r2SCAN meta-GGA predicts that a (02$\bar{2}$1)-oriented NiCuBi$_{2}$ surface in P$\bar{3}$m1 (nonmagnetic calculation) has a surface formation energy of 0.7 J/m^2. r2SCAN meta-GGA gives a (10$\bar{1}$2)-oriented PbCu$_{2}$SiS$_{4}$ surface in P3$_{2}$21 a surface formation energy of 0.4 J/m^2. r²SCAN+rVV10 gives a (11$\bar{2}$6)-oriented Cu$_{2}$MoBr$_{6}$ surface in R$\bar{3}$ (remark: perhaps lowered by a distortion) a surface formation energy of 0.2 J/m^2. r2SCAN meta-GGA gives the (110) surface of TaMo2O6 in P42/mnm a surface formation energy of 1.2 J/m^2. r2SCAN meta-GGA gives the (0001) surface of LaHf2N3 in P-3m1 a surface formation energy of 1.7 J/m^2. r2SCAN meta-GGA predicts that a (0001)-oriented Ta$_{4}$Cu$_{3}$ surface in P6/mmm has a surface formation energy of 2.4 J/m^2. r²SCAN+rVV10 predicts that the (110) surface of NaTl3Se4 in P4/mcc has a surface formation energy of 0.3 J/m^2. r2SCAN meta-GGA predicts that a (3 3 1)-oriented Fe$_{2}$HfAl surface in Fm$\bar{3}$m has a surface formation energy of 2.1 J/m^2. r2SCAN meta-GGA predicts that a (1 1 0)-oriented Ti$_{5}$Zn$_{2}$Al surface in P4/mmm has a surface formation energy of 1.8 J/m^2. r2SCAN meta-GGA gives a (1 2 1)-oriented HfZrN surface in Pmn2$_{1}$ a surface formation energy of 2.3 J/m^2. r²SCAN+rVV10 predicts that the (110) surface of BiScO4 in P2/c has a surface formation energy of 1.2 J/m^2. r2SCAN meta-GGA predicts that a (01$\bar{1}$5)-oriented MgAl$_{5}$O$_{7}$N surface in R3m (remark: may be polar) has a surface formation energy of 2.2 J/m^2.